When Ba₂ZrSnO₆ [P4/mmm, #123] is calculated with MACE-MPA-0 (machine-learned potential), the volume is 15 Å³ per atom. When ordered Sn₀.₆₂₅Ge₀.₃₇₅O [P4mm, #99] (P4mm order with 33% unlike pairs) is calculated with vdW-DF-cx (remark: doubtful: it includes the strain energy of another functional's geometry), the formation energy is -1.3 eV per atom.